Simulation summary

Formula; Space group; Case; Method; Result
SnSi2GeO8; Pmmm; -; GGA-PBE; orientationally averaged effective hole mass (harmonic average) 1.563 m0
Al2InGa3N3P3; P31m; neutral P vacancy (next to 1 Al and 3 Ga), 36-atom cell; r²SCAN; "average outward displacement of the defect's nearest neighbors -0.090 Å; largest atomic shift in the host crystal 0.393 Å"